First-principles data

Task: estimate the r²SCAN+D3(BJ) result for a neutral B interstitial in Ga2AlB3As6 [Cm] (48-atom cell, from the pure elements) (remark: doubtful: it includes the strain energy of another functional's geometry).
Answer: defect formation energy 2.78 eV

Q: What does HSE06 give for a neutral cobalt-on-nickel antisite defect (Co_Ni) (site 3 of 3) in RuCo2Ni3Al6 [I4mm] (24-atom cell, from the pure elements) (remark: doubtful: it includes the strain energy of another functional's geometry)?
A: The defect formation energy is 0.63 eV.

Task: estimate the rMS-RPBEl result for a neutral aluminum-on-indium antisite defect (Al_In) in InAl3AsSb3 [Amm2] (32-atom cell, from the pure elements) (remark: doubtful: it includes the strain energy of another functional's geometry).
Answer: defect formation energy -0.31 eV

Q: What does PBEsol give for a neutral Al vacancy (site 1 of 3) in InAl3P2As2 [P1] (32-atom cell, from the pure elements) (remark: doubtful)?
A: The defect formation energy is 3.26 eV.

Task: estimate the PBEsol result for a neutral palladium vacancy (V_Pd) (10-fold site) in MgPd5Bi [P4/mmm] (28-atom cell, from the pure elements).
Answer: defect formation energy 1.17 eV

Q: What does PET-MAD-S 1.6 (machine-learned potential) give for a neutral Mg-on-Ca antisite in Ca4MgAg3 [P4/mmm] (32-atom cell, from the pure elements)?
A: The defect formation energy is 0.37 eV.

Q: What does r²SCAN+rVV10+SOC give for a neutral La interstitial in La8Ir3Te4Se [R-3m] (32-atom cell, from the pure elements) (remark: doubtful: it includes the strain energy of another functional's geometry)?
A: The defect formation energy is 2.31 eV.

Q: What does SevenNet-l3i5 (machine-learned potential) give for a neutral Mg interstitial in Mg2Rh2Zn [P4/mbm] (40-atom cell, from the pure elements)?
A: The defect formation energy is -0.15 eV.

Q: What does LDA give for a neutral gallium vacancy (V_Ga) in InGaAl4As6 [P3m1] (48-atom cell, from the pure elements) (remark: doubtful)?
A: The defect formation energy is 3.37 eV.

Task: estimate the LDA result for a neutral germanium vacancy (V_Ge) (site 1 of 2) in Al2Ge2O7 [P21/m] (44-atom cell, from the pure elements) (remark: doubtful: it includes the strain energy of another functional's geometry).
Answer: defect formation energy 9.96 eV

Task: estimate the LDA result for a neutral ruthenium-on-molybdenum antisite defect (Ru_Mo) (next to 8 Mo) in Mo8Ru [I4/mmm] (27-atom cell, Ru-rich) (remark: doubtful: it includes the strain energy of another functional's geometry).
Answer: defect formation energy 0.88 eV

Task: estimate the vdW-DF-C09 result for a neutral antimony vacancy (V_Sb) in Zr6GeSb2 [P31m] (27-atom cell, from the pure elements) (remark: doubtful: it includes the strain energy of another functional's geometry).
Answer: defect formation energy 4.49 eV

Q: What does mBEEF give for a neutral cesium vacancy (V_Cs) in Cs2PdH2 [Pnnm] (30-atom cell, from the pure elements) (remark: doubtful: it includes the strain energy of another functional's geometry)?
A: The defect formation energy is 2.40 eV.

Task: estimate the HSE06 result for a neutral hafnium vacancy (V_Hf) in a sheet of HfZrTaSe6 (36-atom cell, from the pure elements) (remark: doubtful: it includes the strain energy of another functional's geometry).
Answer: defect formation energy 3.88 eV

Task: estimate the PBEsol result for a neutral K vacancy in K2Po [Fm-3m] (24-atom cell, Po-rich).
Answer: defect formation energy 1.33 eV

Task: estimate the r²SCAN-L result for a neutral Nb vacancy (site 3 of 5) in TaNb7AsP7 [P2] (32-atom cell, from the pure elements) (remark: doubtful: it includes the strain energy of another functional's geometry).
Answer: defect formation energy 4.04 eV

Q: What does HSE06 give for a neutral Nb vacancy (next to 8 Nb) in Nb3Rh [P4/mmm] (32-atom cell, Nb-rich) (remark: doubtful: it includes the strain energy of another functional's geometry)?
A: The defect formation energy is 2.64 eV.

Task: estimate the r²SCAN+rVV10 result for a neutral tungsten vacancy (V_W) in WPt2Ni2 [C2/m] (30-atom cell, from the pure elements).
Answer: defect formation energy 3.27 eV

Task: estimate the r²SCAN+SOC result for a neutral zirconium vacancy (V_Zr) in ZrCuSn [P63mc] (36-atom cell, from the pure elements).
Answer: defect formation energy 1.43 eV

Q: What does MACE-MPA-0 (machine-learned potential) give for a neutral aluminum-on-yttrium antisite defect (Al_Y) in Y2Ni4AlSi3 [P-4m2] (30-atom cell, from the pure elements)?
A: The defect formation energy is 3.01 eV.

Q: What does MACE-MPA-0 (machine-learned potential) give for a neutral sodium vacancy (V_Na) (site 1 of 2) in Na3MoCl6 [P-31c] (40-atom cell, from the pure elements)?
A: The defect formation energy is 2.80 eV.

Task: estimate the BEEF-vdW result for a neutral Mg-on-Sn antisite (site 2 of 4) in MgLa2Sn9 [P4/mmm] (24-atom cell, from the pure elements) (remark: doubtful: it includes the strain energy of another functional's geometry).
Answer: defect formation energy 0.18 eV

Task: estimate the r2SCAN result for a neutral silicon vacancy (V_Si) in Na2MnSiSe4 [P-4] (32-atom cell, from the pure elements).
Answer: defect formation energy 4.40 eV

Q: What does HSE06 give for a neutral francium vacancy (V_Fr) (site 2 of 2) in Fr3TeSe [P3] (30-atom cell, from the pure elements) (remark: doubtful: it includes the strain energy of another functional's geometry)?
A: The defect formation energy is 2.54 eV.

Task: estimate the SOGGA result for a neutral sulfur vacancy (V_S) (next to 1 Cu, 1 Ga and 2 Mn) in CuMnGaS3 [P1] (36-atom cell, from the pure elements) (remark: doubtful: it includes the strain energy of another functional's geometry).
Answer: defect formation energy 3.11 eV

Q: What does rev-vdW-DF2 give for a neutral antimony vacancy (V_Sb) (site 4 of 4) in Sb2STe2 [Cm] (30-atom cell, from the pure elements)?
A: The defect formation energy is 1.82 eV.

Q: What does PBEsol give for a neutral palladium vacancy (V_Pd) in Ti6IrPd [Pm-3] (32-atom cell, from the pure elements)?
A: The defect formation energy is 4.27 eV.

Q: What does r²SCAN+D3(BJ) give for a neutral bromine vacancy (V_Br) (site 2 of 3) in TiBr2I [Amm2] (32-atom cell, from the pure elements)?
A: The defect formation energy is 3.14 eV.

Q: What does HSE06 give for a neutral arsenic vacancy (V_As) in IrAsTe [P213] (48-atom cell, from the pure elements) (remark: doubtful: it includes the strain energy of another functional's geometry)?
A: The defect formation energy is 4.41 eV.

Task: estimate the PET-MAD-S 1.6 (machine-learned potential) result for a neutral Te vacancy (site 3 of 6) in Cd4Hg3SeTe6 [P1] (28-atom cell, from the pure elements).
Answer: defect formation energy 1.95 eV

Task: estimate the PBEsol result for a neutral gold self-interstitial (Au_i) in PtAu2 [I4/mmm] (27-atom cell, Pt-rich) (remark: doubtful).
Answer: defect formation energy 6.72 eV

Task: estimate the LDA result for a neutral sulfur-on-aluminum antisite defect (S_Al) in Zr3AlS [Cmcm] (30-atom cell, from the pure elements) (remark: doubtful: it includes the strain energy of another functional's geometry).
Answer: defect formation energy -1.78 eV